Computed values

With hybrid DFT (HSE06), we obtain for Sr3GeN3 (R-3) an average volume per atom of 18.8 Å³ per atom. With OFR2, we obtain for ZnZr2Ti (P4/mmm) a density of states within about 0.2 eV of the Fermi energy of 1.162 states/eV per atom and an average Fermi velocity of 2.569 10⁵ m/s.